[DFT-PBEsol] Mg4Ag3Sn (R-3m): density of states within about 0.2 eV of the Fermi level = 0.286 states/eV per atom
[PET-OMat-S (machine-learned potential)] PtCoAl3 (P2_1/m): volume = 15.0 Å³/atom
[PBEsol+DMFT] BaRh2In (10-10) (P6_3/mmc), 4.0 Å film: largest lasting moment of a d shell in the paramagnet = 0.191 μB, largest instantaneous moment of a d shell = 1.104 μB, mass enhancement of the quasiparticles = 1.363
[DFT-r2SCAN] IrCo14Pt (P4/mmm), point defect Ir_Co^0 (site 3 of 5), 32-atom cell: density of states within about 0.4 eV of the Fermi level = 0.858 states/eV per atom, spin polarisation near the Fermi level = -62.78 %, net spin moment of the cell = 52.35 μB, largest spin moment on one atom = 1.939 μB
[r2SCAN+SOC] HfMoGe (100) (Pnma), 10.4 Å film: density of states within about 0.2 eV of the Fermi level = 0.555 states/eV per atom
[SCAN+rVV10] VFe4Al3 (P4/mmm): density of states within about 0.4 eV of the Fermi level = 0.647 states/eV per atom, spin polarisation near the Fermi level = -62.98 %, largest spin moment on one atom = 0.730 μB
[DFT-r2SCAN] CaBi2S4, point defect V_Bi^0 in a sheet, 28-atom cell: net spin moment of the cell = 1 μB, largest spin moment on one atom = 0.300 μB
[DFT-r2SCAN] SrMgPd5P2 (P4/mmm), point defect Mg_i^0, 36-atom cell: largest shift of a host atom = 1.154 Å
[DFT-r2SCAN] Zr2Pt3Se10 (P-3m1), point defect Se_Pt^0 (site 2 of 2), 45-atom cell, from the pure elements (remark: doubtful: it includes the strain energy of another functional's geometry): defect formation energy = 2.20 eV
[DFT-r2SCAN] Sc6PtCu5 (Cmmm): lattice constant a = 4.578 Å, lattice constant b = 13.78 Å, lattice constant c = 6.494 Å, density = 6.344 g/cm³, mean distance to the nearest neighbour = 2.790 Å, shortest distance between two atoms = 2.772 Å
[DFT (LDA)] Cd2HgSSe2 (11-20) (P3m1), 8.5 Å film: surface energy = 0.39 J/m2
[DFT-PBEsol] Zr2Rh2In (P4/mbm): energy of formation = -0.72 eV/atom
[HSE06+D3(BJ)] Sn4GeSSe9 (Cm), isolated sheet, 1 layer: calculated smallest direct gap = 1.179 eV
[DFT-PBEsol] Hg2Zn2S3Te (11-20) (P3m1), 4.0 Å film: electron affinity = 3.65 eV
[SevenNet-0 (machine-learned potential)] Nb2AsP (Cm), point defect V_Nb^0 (site 4 of 4), 24-atom cell, from the pure elements: defect formation energy = 1.94 eV
[DFT-r2SCAN] Sr3Ag2Zn2P4 (P-3m1): density of states within about 0.4 eV of the Fermi level = 0.063 states/eV per atom
[HSE06+D3] Ga2SeS (Cm), isolated sheet, 1 layer (remark: doubtful): ionization energy = 6.48 eV
[DFT-HSE06] Hf5IrGa2 (Fmmm), point defect V_Ir^0, 32-atom cell, from the pure elements (remark: doubtful: it includes the strain energy of another functional's geometry): defect formation energy = 4.21 eV
[DFT-r2SCAN] Li2NiIn (110) (F-43m), 4.3 Å film: surface energy = 0.84 J/m2
[r2SCAN+D3(BJ)] ZrGeSSe3 (Cmc21), Ta substituting for Zr, 1 in 6: net spin moment of the cell = 1 μB, largest spin moment on one atom = 0.483 μB
[DFT-r2SCAN] AlGeP (P3m1): calculated smallest direct gap = 1.425 eV
[DFT-PBEsol] Hf2Rh2Au (101) (P4/mbm), 10.3 Å film (remark: doubtful): density of states within about 0.2 eV of the Fermi level = 0.638 states/eV per atom
[DFT-r2SCAN] Ti2FeCoSb2 (I-42d): density of states within about 0.4 eV of the Fermi level = 0.411 states/eV per atom, spin polarisation near the Fermi level = -62.48 %, largest spin moment on one atom = 1.613 μB
[r2SCAN+SOC] TaNb6MoC4 (P3m1), point defect V_Mo^0, 48-atom cell: density of states within about 0.4 eV of the Fermi level = 0.422 states/eV per atom